DFT results

Calculations on RuCl(CO)2(ads) → RuCl(CO)(ads) + CO(ads) on mixed-terminated (Al/Ru) RuAl(110) with rev-vdW-DF2 yield a Ru-C distance in the transition state (breaking bond) of 2.32 Å, a magnitude of the transition state's imaginary frequency (rigid slab) of 174 cm-1, a net Bader charge on the adsorbate in the transition state of -1.91 e and a zero-point correction to the forward barrier of -0.01 eV.